DFT results

- V2MoC2 [R-3m, No. 166]: PBEsol volume 10.5 Å³ per atom
- ordered AgSbSe1.5S1.5 [Cm, No. 8]: PBEsol (remark: doubtful: the cell and its end members may not have kept one structure) energy of mixing from AgSbSe3 and AgSbS3 in the Cmcm structure 7.508 meV/atom
- LaZnSi [P63/mmc]: LDA volume 21.4 Å³ per atom
- zinc-blende BeS [F-43m, No. 216], at 4.5 gigapascals: r2SCAN (remark: without LO-TO splitting) highest zone-center phonon frequency 600 cm⁻¹
- ZnRh2Hf [Pmmm, No. 47]: optB86b-vdW calculated band gap 0.00 eV
- ZnSiN2 [P3m1, No. 156]: PBEsol elastic constant C13 92.76 GPa, elastic constant C33 404.8 GPa, elastic constant C44 73.74 GPa, Poisson's ratio (Hill average) 0.281, longitudinal speed of sound in a polycrystal 8.031 km/s, transverse speed of sound in a polycrystal 4.429 km/s
- Sr6Bi3IBr2 [C2/m]: r2SCAN volume 39.2 Å³ per atom
- ilmenite-type ZnTiO3 [R-3], +1.5% uniaxial strain along [0001]: r2SCAN lattice constant a 5.055 Å, lattice constant c 14.08 Å, density 5.156 g/cm³, mean distance to the nearest neighbour 1.901 Å, shortest distance from Ti to its first shell of neighbours 1.869 Å, longest distance from Ti to its first shell of neighbours 2.093 Å [expt.: unstrained ZnTiO3 (R-3): density 5.16 g/cm³; unstrained ZnTiO3 (ilmenite, R-3): a = 5.079, c = 13.927 Å]
- CuRhTe4 [P2/m, No. 10], uniaxial [100] strain of +0.8%: r2SCAN lowest optical phonon at the zone centre (negative if imaginary) 58.85 cm⁻¹
- beta-TeO3, -1% isotropic strain within the (0001) plane: SOGGA11-X calculated smallest direct gap 5.231 eV, energy relative to the unstrained cell 1.530 meV/atom, mean in-plane stress, positive in tension -1.702 GPa
- ordered Sn0.2Ge0.8S0.2Se0.8 [R3m, No. 160]: PBEsol volume 22.3 Å³ per atom
- W5Al [P4/mmm]: PET-OMat-S (machine-learned potential) volume 15.9 Å³ per atom
- HgPb3Se2Te2 [P3m1, No. 156]: AM05 mean electron effective mass 0.10 electron masses
- CrRbS2 [R3m, No. 160]: HSE06 formation energy -1.16 eV per atom
- SrPdF6 [Fm-3m], +3% biaxial strain in the (001) plane: PBEsol energy relative to the unstrained cell 13.06 meV/atom, mean in-plane stress, positive in tension 3.173 GPa
- ordered Cs0.5K0.5TlPb [P4mm, No. 99]: PBEsol lowest optical phonon at the zone centre (negative if imaginary) 32.86 cm⁻¹